compound, symmetry, functional, bulk modulus B [GPa]
monoclinic La₄Ni₃C₅, "C2/m, monoclinic", r2SCAN meta-GGA, 93
rhombohedral PtAu₂Sn₃, "R3̄c, rhombohedral", r2SCAN meta-GGA, 103
tetragonal La₂TaPt₃Si₄, "P4̄m2, tetragonal", r2SCAN meta-GGA, 148
Zr3NbSn2C2, P3m1, r2SCAN meta-GGA, 143
NiPd3S4, P42/m, r2SCAN meta-GGA, 125
hexagonal KNi₂In₉, "P6/mmm, hexagonal", r2SCAN meta-GGA, 51
monoclinic Y₃Fe₂Ge₄, "C2/m, monoclinic", r2SCAN meta-GGA, 90
monoclinic Ca₂Sc₃Sn₄, "P2₁/c, monoclinic", r2SCAN meta-GGA, 60
W2Ga5, P4/mbm, r2SCAN meta-GGA, 157
ZnAl4As4Se, R3m, r2SCAN meta-GGA, 73
triclinic ZnGa₂Al₃, "P1̄, triclinic", r2SCAN meta-GGA, 78
InSiS3, P-31m, r2SCAN+rVV10, 36
orthorhombic Zr₃Ti₂Cu₃, "Immm, orthorhombic", r2SCAN meta-GGA, 118
monoclinic Cs₂GeSe₂S, "C2/m, monoclinic", r2SCAN+rVV10, 16
YRhIn4Ga, P4/mmm, r2SCAN meta-GGA, 80
monoclinic RbPO₃, "P2₁/c, monoclinic", r2SCAN meta-GGA, 28